Calculated properties

CaAgBi intermetallic [P6$_{3}$mc], T/K = 300
functional: r2SCAN+rVV10
cubic-to-harmonic force ratio in percent at classical thermal displacements: 23
percentage share of four-phonon interactions in the scattering of heat-conducting phonons: 15
percentage contribution of tunneling to thermal conductivity: 4

Tb$_{3}$ONSe$_{2}$ [C2/m], T/K = 600
functional: DFT-r2SCAN
median v$_{g}$ (heat carriers, highest-κ direction): 1.4 km s⁻¹
τ$_{median}$ of heat carriers along the axis of largest κ: 4.9 ps